PBEsol gives InSe: monolayer InSe with 2 O and 1 H added, and 1 In and 1 Se removed, structure fe48e6 an energy relative to the starting structure of -0.37 eV. PBEsol gives MgO: MgO with 1 C, 2 O, 1 Ti and 1 H added, and 1 Mg removed, in charge state +1, structure 2b8b43 an energy relative to the starting structure of -8.49 eV. PBEsol gives Si: the Si(001) surface with 1 As, 1 Si and 2 H added, structure 7cc00d an energy relative to the starting structure of -0.12 eV. PBEsol predicts that HfO2: monoclinic HfO2 with 1 O and 2 Ta added, and 2 Hf removed, in charge state +1, structure c6e270 has an energy relative to the starting structure of -1.79 eV.